First-principles data

At the HSE06 level, HfNb11Mn8Ru4 in I4/mmm shows a density of states within about 0.4 eV of the Fermi level of 0.341 states/eV per atom.
At the HSEsol level, a (010)-oriented surface of monoclinic Sr2Pd2Zn3 in C2/m (thickness t = 10.3 Å) shows a calculated band gap of 0.00 eV.
At the RPA@r²SCAN level, monoclinic ordered Na0.25Li0.75N3 in C2/m shows an energy of mixing from LiN3 and NaN3 in the C2/m structure of 15.10 meV/atom.
According to HISS, Nb on the Ta site (Nb_Ta) in cubic ScTaFe4 in F-43m (1 of 4 replaced) has a density of states within about 0.4 eV of the Fermi level of 0.286 states/eV per atom, a spin polarisation near the Fermi level of 68.57 %, a net spin moment of the cell of 32 μB and a largest spin moment on one atom of 3.026 μB.
At the GGA-PBEsol level, a (001)-oriented surface of orthorhombic NbIr in Pmma (thickness t = 9.6 Å) shows a work function of 4.45 eV.
At the r²SCAN+SOC level, Mo substituting for V in VCo3 in Pm-3m (1 in 8) shows a density of states within about 0.4 eV of the Fermi level of 0.794 states/eV per atom.
According to HSE06, the (11-20) surface of Hf2TaC2N in P3m1 (9.6 Å film) has a calculated band gap of 0.00 eV.
According to PET-OMat-S (machine-learned potential), a neutral S vacancy defect (Vac_S) (site 3 of 5) in rhombohedral Cd4Zn3S5Te2 in R3m (pure-element reservoirs, 42-atom supercell) has a formation energy of 2.45 eV.
At the HSE06 level, a (110) film of KNa2Sb (about 8 Å thick) shows a calculated smallest direct gap of 0.690 eV.
At the HSE06 level, Ta on the Nb site (Ta_Nb) in monoclinic NbVSb4 in Cm (1 of 6 replaced) shows a substitution energy of 0.39 eV.
At the r²SCAN level, hexagonal MgCu2 in P63/mmc shows a lattice constant a of 4.943 Å and a lattice constant c of 7.967 Å.
At the r²SCAN level, VFe2Pt6 in Fmmm (remark: doubtful) shows a magnetic moment of 0.67 μB per atom.
At the HSE06 level, Ti6Sn2Pt in P-62m shows a density of states within about 0.4 eV of the Fermi level of 0.670 states/eV per atom.
According to MACE-MPA-0 (machine-learned potential), a neutral Hf-on-Al antisite (next to 8 Al and 4 Hf) in HfCr2Al5 in C2/m (32-atom cell, from the pure elements) has a formation energy of 0.97 eV.
According to r²SCAN, the (11-20) surface of B2PSb in R3m (8.6 Å film) has a surface energy of 1.19 J/m².
According to r²SCAN, rhombohedral ordered GaAs0.375P0.125Sb0.5 in R-3m has a density of 6.439 g/cm³, a mean distance to the nearest neighbour of 2.678 Å, a lattice constant a of 7.600 Å, a lattice constant c of 20.11 Å, a mean distance from P to its 6 nearest neighbours of 2.576 Å and a mean distance from As to its 6 nearest neighbours of 2.639 Å.